PBEsol+SOC gives Cr2NiAu (space group P4/mmm) (+1.2% uniaxial strain along [110]) a magnetic moment of 0.0 μB per atom.
DFT-HSE06 predicts that PbMn2Cl6 (space group P-31m) has a magnetic moment of 1.1 μB per atom.